{"compound": "Ag3Cu2NiSn2", "space_group": "No. 160", "method": "PET-OMat-S (machine-learned potential)", "remark": "without LO-TO splitting", "highest zone-center phonon [cm-1]": 178}
{"compound": "CuGaCl4", "space_group": "No. 2", "method": "r²SCAN+D3(BJ)", "calculated smallest direct gap [eV]": 2.097}